First-principles data

In1 Ni6 Sb1 (P4/mmm), neutral vacant nickel site (VNi) (next to 8 Ni and 4 Sb), 32-atom cell | OFR2 (remark: doubtful: the average over energy may be far from the value at the Fermi level itself, and can even change the other way) | DOS within ~0.4 eV of EF 0.887 states/eV per atom
LaCrFeP2 (I-4m2) | WC | DOS within ~0.4 eV of EF 0.658 states/eV per atom | spin polarisation in the vicinity of the Fermi level -13.66 % | largest atomic spin magnetic moment 1.621 μB
C2 Hf2 Mo1 N2 Ti1 (C2) | DFT (PBEsol) | DOS within ~0.4 eV of EF 0.366 states/eV per atom | excess enthalpy over a mechanical mixture of Imm2 Ti3MoC2N2 and Imm2 Hf3MoC2N2 34.11 meV atom⁻¹
Nb14 Pt1 V1 (P4/mmm), molybdenum dopant on a niobium site (Mo(Nb)) (site 1 of 5), 1 in 28 | MS-PBEl | DOS within ~0.4 eV of EF 1.058 states/eV per atom
Cr1 N3 Ti1 W1 (P3m1), neutral vacant tungsten site (VW), 24-atom cell | r2SCAN meta-GGA | DOS within ~0.4 eV of EF 0.608 states/eV per atom
Ba1 P2 Pt2 (I4/mmm) | HISS | DOS within ~0.4 eV of EF 0.264 states/eV per atom
Ca3 In4 Mg7 (P-1) | r2SCAN+D3(BJ) | DOS within ~0.4 eV of EF 0.429 states/eV per atom
F5 Pd1 Pt1 (C2/c), neutral platinum on the palladium site (PtPd), 28-atom cell | DFT (PBEsol) | DOS within ~0.4 eV of EF 0.443 states/eV per atom